DFT results

compound & symmetry & case & method & result \\
\hline
CuHfSiAs & P4/nmm & (112) facet & PBEsol & surface energy 1.49 J m⁻² \\
Ca$_2$Li$_2$Ge$_5$O$_{13}$ & P-1 & - & r2SCAN & lattice contribution to the thermal conductivity along a at 300 K (Boltzmann transport, r2SCAN functional) 1.41 W/(m K); lattice thermal conductivity along the b axis at 300 K (BTE, r2SCAN) 1.11 W/(m K); lattice thermal conductivity along the c axis at 300 K (BTE, r2SCAN) 1.68 W/(m K); MFP below which phonons contribute 50% of κ$_{lat}$ at 300 K (r²SCAN, BTE) 10.2 nm; average lattice thermal conductivity κ$_L$ at 300 K without isotope scattering (Boltzmann transport equation, r2SCAN) 1.40 W/(m K); 4ph scattering rate Γ$_{4ph}$ normalised by the total rate for heat-carrying modes at 300 K (BTE with r2SCAN force constants) 25.0 % \\
Sc$_7$Cl$_{12}$ & R3 & - & r2SCAN & volume per atom 23.0 Å^3/atom \\
VMnCuO$_4$ & Cmcm & (010) facet & r2SCAN+U & valence band maximum below the vacuum level 6.31 eV \\